Simulation summary

tetragonal Sn8Ni2AuPd (I4/mmm, No. 139) was studied in SCAN (remark: doubtful: it includes the strain energy of another functional's geometry), where its formation enthalpy equals -0.2 eV/atom.
Within PET-OMat-S (machine-learned potential), cubic Zn4Mn (Im-3m, No. 229) (remark: not the ground state) is found to have a formation enthalpy of 0.3 eV/atom.
Within AM05, tetragonal Ru7Ag (P4/mmm, No. 123) is found to have a formation enthalpy of 0.2 eV/atom.
Within RPA@r2SCAN, trigonal B4NP2Sb (P3m1, No. 156) is found to have a formation enthalpy of 0.1 eV/atom.
Within PBEsol, IrPtCuAl (Pmmm) is found to have a formation enthalpy of -0.5 eV/atom.
BaHgF4 (P4/mmm) was studied in r2SCAN+D3(BJ), where its formation enthalpy equals -2.9 eV/atom.
Within RPA@r2SCAN, half-Heusler IrTiSb is found to have a formation enthalpy of -0.8 eV/atom.
Within PBEsol, rhombohedral Pd3ZnY2 (R-3m, No. 166) is found to have a formation enthalpy of -0.8 eV/atom.
Within MACE-MPA-0 (machine-learned potential), orthorhombic W2NbTiN4 (Pmm2, No. 25) is found to have a formation enthalpy of -0.8 eV/atom.
triclinic Ba4Ge2SeS7 (P1, No. 1) was studied in MACE-MPA-0+D3(BJ) (machine-learned potential), where its formation enthalpy equals -1.6 eV/atom.
MgCdHg2Se4 (I-42m) was studied in r²SCAN, where its formation enthalpy equals -0.7 eV/atom.
orthorhombic Ni6ZnTi (Cmmm, No. 65) was studied in SOGGA, where its formation enthalpy equals -0.3 eV/atom.
Within SCAN, orthorhombic ZnAgPdPt (Pmmm, No. 47) is found to have a formation enthalpy of -0.3 eV/atom.
cubic IrNbTa2 (Fm-3m, No. 225) was studied in RPA@r2SCAN, where its formation enthalpy equals -0.4 eV/atom.
ZnTlAlSeTe3 (P1) was studied in vdW-DF2, where its formation enthalpy equals -0.4 eV/atom.
Within TPSS, rhombohedral GaIn3P2Sb2 (R3m, No. 160) (remark: doubtful: it includes the strain energy of another functional's geometry) is found to have a formation enthalpy of -0.1 eV/atom.
monoclinic Zn2Cu4SiGeS8 (Pm, No. 6) was studied in PBEsol, where its formation enthalpy equals -0.5 eV/atom.
Within SevenNet-0 (machine-learned potential), orthorhombic BiBaS3 (Imma, No. 74) is found to have a formation enthalpy of -0.9 eV/atom.
triclinic Al5Ge3 (P1, No. 1) was studied in HSE06 (remark: doubtful: it relaxed to a cell whose proportions differ from the given one's by over 8%), where its formation enthalpy equals 0.1 eV/atom.
rhombohedral Al6Fe2TiZr3 (R3m, No. 160) was studied in PBEsol, where its formation enthalpy equals -0.4 eV/atom.
rhombohedral Cd3BeS2Se2 (R3m, No. 160) was studied in r²SCAN, where its formation enthalpy equals -0.6 eV/atom.
Within r2SCAN+rVV10, tetragonal Pt3RhHf2 (P4mm, No. 99) (remark: doubtful: it includes the strain energy of another functional's geometry) is found to have a formation enthalpy of -1.0 eV/atom.
cubic PtMgLiAs (F-43m, No. 216) was studied in PBEsol, where its formation enthalpy equals -0.6 eV/atom.
Within BLYP, cubic FeLaBa2O6 (Fm-3m, No. 225) (remark: not the ground state) is found to have a formation enthalpy of -2.7 eV/atom.